r²SCAN + dilute-defect thermodynamics gives an Al-on-Hf antisite defect in AlHf (space group Cmcm) (remark: not checked against measurements) an effective formation energy at low temperature (stoichiometric crystal) of 1.33 eV.